## CaMnCuGe₂ (space group I-4m2)
r2SCAN meta-GGA results
number of electrons in occupied 3d states per Mn atom: 5.6
occupied Mn 3d band centre relative to EF: -3.20 eV
number of electrons in occupied 3d states per Cu atom: 9.7
occupied Cu 3d band centre relative to EF: -3.35 eV
number of electrons in occupied 4s states per Ge atom: 1.5
occupied Ge 4s band centre relative to EF: -9.05 eV

## Ca₂Rh₅SnSi₂ (space group P4/mbm)
r2SCAN meta-GGA results
number of electrons in occupied 3p states per Si atom: 2.8
occupied Si 3p band centre relative to EF: -4.26 eV